Simulation summary

Within r2SCAN meta-GGA, monoclinic Ag2AuZn7 (space group Cm, #8) is found to have a formation energy per atom of -0.03 eV/atom.

tetragonal Ni9PdAl2 (space group P4/mmm, #123) was studied in r2SCAN meta-GGA, where its formation energy per atom equals -0.25 eV/atom.

orthorhombic LaInCl4 (space group Pnma, #62) was studied in r2SCAN+rVV10, where its formation energy per atom equals -2.25 eV/atom.

Within r2SCAN meta-GGA, shandite-type Pd3Pb2S2 is found to have a formation energy per atom of -0.48 eV/atom.